DFT results

Ru4FeGa5 (space group P4/mmm), (110) surface, 4.2 Å film; HSEsol (remark: doubtful); spin polarisation in the vicinity of the Fermi level -21.08 %
Ag2HgGeSe4(100) surface (space group I-42m, no. 121), film thickness 11.8 Å; HISS+SOC; electron affinity χ 5.01 eV
LiSb3O4Cl2 (space group Amm2, no. 38); DFT-r2SCAN; computed energy gap 2.37 eV
InAlS3, P substituting for S (site 1 of 3) in a sheet, 1 in 24; DFT-r2SCAN; lattice parameter a 3.774 Å; length of lattice vector b 6.201 Å; z_max − z_min of the atomic positions 7.194 Å; average nearest-neighbor distance at the doped site 2.320 Å; relative change in area per atom 0.751 %